zinc-blende InP (space group F-43m), O on P's site next to Si on In's site, charge +2, Cs symmetry, local vibrational mode: the 6th highest of 7 found about its light atoms, in a phonon gap / DFT-r2SCAN (remark: the defect has a further local mode, which wasn't calculated) / share of the mode's kinetic energy (on the defect's O) 0.26 / share of the mode's kinetic energy (on a P 2.32 Å from the defect's Si, the higher in share of 2 such) 0.23 / share of the mode's kinetic energy (on a P 2.32 Å from the defect's Si, the lower in share of 2 such) 0.22 / share of the mode's kinetic energy (on the defect's Si) 0.09 / share of the mode's kinetic energy (on a P 2.40 Å from the defect's Si) 0.07 / angle of the motion from a ⟨110⟩ direction (for the defect's O) 2 degrees